Computed values

Compound  Case  Method  Remark  Result
amorphous Si3N4 with 4.3 NH2 and 4.3 NH per nm²  reaction NH2* + H2S → SH* + NH3 (surface group's replacement), 1.16 nm² cell  RPBE//r²SCAN+rVV10  not checked against measurements; a higher saddle may lie on the way; its edge-sharing tetrahedra may be unusually reactive; one patch of a glass that a learned potential made  activation barrier (from the adsorbed state) 0.99 eV; transition-state energy (relative to the separated reactants) 0.98 eV
amorphous-phase Al3O3N  reaction Al-O + NH3 → Al-NH2 + H-O of one molecule with one Al-O bond, at one 1.77 Å bond picked as typical, with the attacked Al bonded to 3 O and 1 N, and the leaving O to 3 Al at angles of 112° and 114° to the bond  PBE0-D3(BJ) on r²SCAN+rVV10 geometries  barely checked against measurements; a learned potential made the glass; other bonds change too; probably about 0.2 eV too low, to judge by coupled cluster on molecules; the search is unsure in glasses with a metal; includes the molecule's move from another atom, where it may react more easily; the attacked bond doesn't fully break; a higher saddle may lie on the way  activation barrier (from the molecule's lowest state beside the bond) 2.41 eV